Compound, Space group, Case, Theory, Remark, Result
A-La2O3, -, nearest-neighbor Si_La–Ge_La pair, r2SCAN, -, metastable ε(2+/+) − Ev 2.81 eV; metastable ε(+/0) − Ev 1.68 eV
monoclinic Y2Si2O7 (12-1) surface, P21/m, "outermost layer 2 O, subsurface 2 O and O, from the bulk band edges", r2SCAN, -, IP 8.06 eV
ZnTi(BO3)2, P21/c, "Ti vacancy, in the growth that favours it most", r2SCAN with HSE06 band edges, -, "formation energy (charge +4, Fermi level at VBM) 3.05 eV; formation energy (charge +3, Fermi level at VBM) 3.55 eV; formation energy (charge +1, Fermi level at VBM) 5.64 eV; formation energy (charge 0, Fermi level at VBM) 7.17 eV; formation energy (charge -1, Fermi level at VBM) 9.55 eV; formation energy (charge -2, Fermi level at VBM) 11.40 eV"
AgInS2, R-3m, "interstitial S, in the growth that favours it most", r2SCAN with HSE06 band edges, further charges may be stable, "formation energy (charge 0, Fermi level at VBM) 0.82 eV"